## Mn substituting for Sc at the coincidence interface of Al3Sc(111) with Ru(0001), one solute atom per 0.87 nm², matched at 3:13 surface cells, rotated by 16.1°, Ru strained by 2.7% and 2.7%
r2SCAN results
remark: not checked against measurements; an idealized interface, with no sites tried inside the Ru; the conductor would break within itself first
free-surface segregation energy from a substitutional site in bulk Al3Sc (negative if bound) (solute on the Al3Sc fracture surface): -0.55 eV